Q: What does r2SCAN meta-GGA give for Sn2Pb3BeTe6 (C2/m)?
A: The ΔEf is -0.28 eV per atom.